| Formula | Space group | Case | Theory | Atomic volume [Å3/atom] |
|---|---|---|---|---|
| NaLiPb₂Cl₆ | #123 | at 3 GPa | PBE | 32.4 |
| Rb₂YAuCl₆ | #225 | - | PBE | 31.1 |
| Y2InGaO6 | P-6m2 | at 16 GPa | PBE | 12.5 |
| Cd₂ZnTe₃ | #156 | P3m1 order with 17% unlike pairs | MACE-MPA-0 (machine-learned potential) | 34.4 |